First-principles data

r²SCAN run on AuCoV6 (space group Pm-3) finished: average QTAIM atomic volume of V = 11.4 Å³, average QTAIM atomic volume of Co = 16.6 Å³, average QTAIM atomic volume of Au = 21.7 Å³
r²SCAN run on Ga4Mg7Sr3 (space group C2/m) finished: elastic stiffness constant C11 = 78.2 GPa, elastic stiffness constant C12 = 20.2 GPa, elastic stiffness constant C13 = 15.6 GPa, elastic stiffness constant C22 = 84.1 GPa, elastic stiffness constant C23 = 26.1 GPa, elastic stiffness constant C33 = 66.9 GPa
r²SCAN run on TcHfBa2O6 (space group Fm-3m) finished: electric field gradient V_zz at Ba = -0.014 ×10²¹ V/m², η_Q(Ba) = 0.00, Ba NQCC (absolute value) = 0.081 MHz, highest pure quadrupole resonance frequency of barium = 0.041 MHz, electric field gradient V_zz at Hf = -0.37 ×10²¹ V/m², η_Q(Hf) = 0.00
HSE06 run on ZnCrO5As (space group Pnma) finished: calculated band gap = 3.47 eV